| formula | space group | theory | directionally averaged hole effective mass (harmonic mean) [mₑ] |
|---|---|---|---|
| trigonal ordered Mg₀.₂₅Zn₀.₇₅O | P3m1 | PBEsol | 0.780 |